DFT results

Within r2SCAN, substitutional P on the Si site (PSi) (site 4 of 7) in Ge5Si7 (P3m1) (1 in 21) (remark: doubtful) is found to have a total spin moment ms of the cell of 0.316 Bohr magnetons and a highest spin magnetic moment among all atomic sites of 0.020 Bohr magnetons.

Within PBE+D3(BJ), C substituting for N (site 2 of 2) in β-Si3N4 (P63/m) (12.5% C) is found to have a total spin moment ms of the cell of 1 Bohr magnetons and a highest spin magnetic moment among all atomic sites of 0.223 Bohr magnetons.

A neutral Cl vacancy (site 2 of 3) in Cs6Cl5Br (Cmmm) (24-atom cell) was studied in PBEsol (remark: doubtful), where its total spin moment ms of the cell equals 1 Bohr magnetons.

Within PBE+D3(BJ), a neutral Ga vacancy (site 1 of 3) in InGa3S4 (P3m1) (32-atom cell) (remark: doubtful: the moment doesn't fit the electron count, so bands are partly filled on this k-mesh) is found to have a total spin moment ms of the cell of 0.522 Bohr magnetons and a highest spin magnetic moment among all atomic sites of 0.047 Bohr magnetons.